Calculations on CdZnSSe (space group P3m1) with CHGNet 0.3.0 (machine-learned potential) yield a V/N of 24.8 A^3/atom.
With PET-OMat-S (machine-learned potential), we obtain for Pb₄CdSe₅ (space group I4/mmm) a V/N of 28.9 A^3/atom.